First-principles data

According to r2SCAN ΔSCF, a Pt atom (bonded to 1 H at 1.58 Å and 9 Pt at 2.68 to 3.08 Å; bonded to the added H; in the electrode's outer plane) at H on O's site (1.7 Å into the monoclinic HfO2(010) from the electrode's outer plane) in a stack of m-HfO2(010) sandwiched by Pt(111) electrodes (remark: atoms' shifts narrowly missed their lab check; one small model of the interface) has a ΔBE of Pt 4f (reference: mean line inside the electrode, defect absent) of 0.72 eV.